Crystal, Space group, System, Theory, Result
RbCsSc2S4, P-6m2, -, GGA-PBEsol, static ε_r 14.6
InAlGa2TeSe3, Cm, "(100) biaxial strain, ε = -0.8%", HSE06+D3(BJ), calculated smallest valence-to-conduction band gap at the same k-point 1.606 eV; strain energy 1.101 meV atom⁻¹; mean in-plane stress σ_∥ (positive = tensile) -0.851 GPa